Computed values

Ge3 S1 Se3 Sn1 in Pm; SevenNet-l3i5 (machine-learned potential); highest Gamma-point phonon wavenumber of the calculated cell: 202.4 cm⁻¹
Na1 O2 Pr1 in I41/amd; HSE06; max. atomic spin moment ms: 1.899 Bohr magnetons
Mn4FeNi3Ge4 in Imm2; SevenNet-0 (machine-learned potential); cell volume per atom: 12.5 Å3/atom
Ta2Pt in I4/mcm; EAM (force field); bulk modulus: 195 GPa
Ni3 Sb1 in I4/mmm; PBEsol (remark: without LO-TO splitting); ω_max(Γ): 256 cm⁻¹
As1 In8 P7 in Pmmm, Ru_In defect (site 1 of 4), 1 out of 16; MACE-MPA-0 (machine-learned potential); energy of substitution: -0.30 eV
YNiIn2 in Cmcm, (001) surface, 7.3 Å film; HSE06; WF: 3.93 eV
Sc2Ag2Ti2Se5S3 in Cm; HSE06 (remark: doubtful: it includes the strain energy of another functional's geometry); ΔH_mix relative to ScAgTiS4 (Imma) and ScAgTiSe4 (Imma): 13.93 meV atom⁻¹
Ba1 Ga6 Pd1 in P4/mmm; HISS; density of states within about 0.4 eV of the Fermi energy: 0.238 states/eV per atom
Ti3Ir in Fm-3m; PBEsol; lowest zone-center optical phonon frequency (negative if imaginary): 176.8 cm⁻¹
BaPtAs2O8 in C2/m, neutral O vacancy (site 3 of 3), 36-atom cell, from the pure elements; WC (remark: doubtful: it includes the strain energy of another functional's geometry); defect formation energy: 1.91 eV
Co1 Rh3 Sc2 Sn2 in Fmmm; MACE-MPA-0 (machine-learned potential); formation energy from the elements: -0.70 eV per atom
Chevrel phase CaMo6S8, Te_S defect (next to 1 Ca and 3 Mo), 1 out of 16; r²SCAN; energy of substitution: 1.53 eV
Ba1 In2 O4 in Fd-3m, V_Ba⁰ defect, 28-atom supercell; HSE06; calculated energy of the lowest unoccupied state relative to the highest occupied state: 1.470 eV; cell spin magnetic moment: 2 Bohr magnetons; max. atomic spin moment ms: 0.453 Bohr magnetons
Hg4 Mg1 O5 in I4/m; MACE-MPA-0 (machine-learned potential); single-crystal elastic constant C44: 32.52 GPa; highest Gamma-point phonon wavenumber of the calculated cell: 397.3 cm⁻¹; VRH Poisson's ratio: 0.359; polycrystalline longitudinal elastic wave velocity vl: 2.957 km s⁻¹; polycrystalline transverse sound velocity: 1.385 km s⁻¹; Debye temperature ΘD from the average sound velocity: 189.8 K
Ca4 Sn1 Te5 in I4/mmm; r²SCAN+rVV10; calculated widest DOS gap near the Fermi level EF: 0.870 eV; calculated energy of the lowest unoccupied state relative to the highest occupied state: 0.870 eV